Calculated properties

* antipolar Pbca Hf0.5Zr0.5O2 (210) slab in vacuum (8 cation layers), indices defined for lattice constants 10.0, 5.2, 5.1 Å, hafnium and zirconium occupying alternate planes, double-sided adsorption with 6 H2O per side in a 73 Å² cell: r2SCAN+rVV10 (remark: not checked against measurements; sensitive to the arrangement of H) mean bond length of O bound to 3 cations (at the face with the lower vacuum level) 2.10 Å, mean Bader charge of O bound to 3 cations (at the face with the lower vacuum level) -1.32 e, mean bond length of OH bound to 1 cation (at the face with the lower vacuum level) 2.10 Å, mean Bader charge of OH bound to 1 cation (at the face with the lower vacuum level) -0.68 e, mean bond length of OH bound to 2 cations (at the face with the lower vacuum level) 2.19 Å, mean Bader charge of OH bound to 2 cations (at the face with the lower vacuum level) -0.70 e